## amorphous (TiO₂)₀.₄₂(ZrO₂)₀.₃₃₁(Nb₂O₅)₀.₁₀₅(SiO₂)₀.₁₄₄
r²SCAN+rVV10 results
remark: a learned potential made the glass
vibrational specific heat (harmonic, T = 500 K): 0.668 kJ/(kg K)
vibrational specific heat (harmonic, T = 600 K): 0.695 kJ/(kg K)

## amorphous Hf70Y22Sr8 oxide
r²SCAN+rVV10 results
remark: a learned potential made the glass; this method failed its lab check; its conductivities tend to be low
Allen-Feldman thermal conductivity at 100 K: 0.417 W/m-K
Allen-Feldman thermal conductivity at 150 K: 0.566 W/m-K
Allen-Feldman thermal conductivity at 200 K: 0.676 W/m-K
Allen-Feldman thermal conductivity at 250 K: 0.753 W/m-K
Allen-Feldman thermal conductivity at 400 K: 0.874 W/m-K
Allen-Feldman thermal conductivity at 500 K: 0.911 W/m-K

## amorphous Mo₆₂B₃₈ (at.%)
r²SCAN results
remark: a learned potential made the glass
specific mass: 8.67 g cm⁻³

## amorphous Co₈₁Ta₁₉ (at.%)
r²SCAN results
remark: a learned potential made the glass
specific mass: 11.2 g cm⁻³

## amorphous Ti75Ta25 oxide
r²SCAN results
remark: a learned potential made the glass
static dielectric constant: 25.810

## amorphous Si64B24Ca12 oxynitride with 33% N
r²SCAN+rVV10 results
remark: a learned potential made the glass
gravimetric density: 2.463 g cm⁻³
E: 87.929 GPa
average cation coordination number: 3.996
average nearest-neighbor bond length: 1.777 Å
ΔEf: -2.236 eV per atom

## amorphous (Al₂O₃)₀.₂₈₃(GeO₂)₀.₅₅₃(SiO₂)₀.₁₃₂(Ga₂O₃)₀.₀₃₃
r²SCAN+rVV10 results
remark: a learned potential made the glass
optical relative permittivity ε_opt: 2.78
static dielectric constant: 7.46

## amorphous Hf₀.₆₉Sr₀.₂Zr₀.₁₁O₁.₃₇₇N₀.₂₈₂
r²SCAN with HSE06's shift results
remark: a learned potential made the glass
calculated Eg (Tauc): 3.909 eV
n at 633 nm: 2.145

## amorphous (Ga₂O₃)₀.₃₉₉(SnO₂)₀.₆₀₁
r²SCAN results
remark: a learned potential made the glass
static dielectric constant: 12.562

## amorphous Ge32Sn11Se29Te28
r²SCAN+rVV10 results
remark: a learned potential made the glass; this method failed its lab check; its conductivities tend to be low
Allen-Feldman thermal conductivity at 100 K: 0.148 W/m-K
Allen-Feldman thermal conductivity at 150 K: 0.155 W/m-K
Allen-Feldman thermal conductivity at 200 K: 0.158 W/m-K
Allen-Feldman thermal conductivity at 250 K: 0.160 W/m-K
Allen-Feldman thermal conductivity at 400 K: 0.161 W/m-K
Allen-Feldman thermal conductivity at 500 K: 0.162 W/m-K

## amorphous Si₀.₆₅Al₀.₃B₀.₀₅O₀.₆₂₇N₀.₇₉₈
r²SCAN+rVV10 results
remark: a learned potential made the glass
average Born effective charge of Al: 2.80 e
average Born effective charge of B: 1.93 e
average Born effective charge of N: -2.29 e
average Born effective charge of O: -1.94 e
average Born effective charge of Si: 3.24 e

## amorphous Fe79B11Si10
r²SCAN results
remark: a learned potential made the glass; this method failed its lab check
phononic thermal conductivity kph at room temperature: 0.94 W/m-K

## amorphous (ZrO₂)₀.₈₇(Nb₂O₅)₀.₁₃
r²SCAN with HSE06's shift results
remark: a learned potential made the glass
calculated Eg (Tauc): 4.553 eV
n at 633 nm: 2.204

## amorphous TiO2, Ga on Ti's site, mean over sites
HSE results
remark: this method failed its lab check; a learned potential made the glass; the carrier often lies away from the defect
(-/0) thermodynamic transition level above the valence band edge: 1.17 eV
(-/0) thermodynamic transition level below the conduction band edge: 3.07 eV
(2-/-) thermodynamic transition level above the valence band edge: 3.60 eV
(2-/-) thermodynamic transition level below the conduction band edge: 0.65 eV
(3-/2-) thermodynamic transition level above the valence band edge: 3.74 eV
(3-/2-) thermodynamic transition level below the conduction band edge: 0.50 eV

## amorphous Si₀.₆₃Y₀.₃₇O₁.₀₆₄N₀.₅₀₁
r²SCAN+rVV10 results
remark: a learned potential made the glass
specific mass: 3.78 g cm⁻³

## amorphous (Al₂O₃)₀.₅₄₆(SiO₂)₀.₃₁₉(La₂O₃)₀.₁₃₄
r²SCAN+rVV10 results
remark: a learned potential made the glass
average Born effective charge of Al: 2.75 e
average Born effective charge of La: 3.93 e
average Born effective charge of O: -1.90 e
average Born effective charge of Si: 3.20 e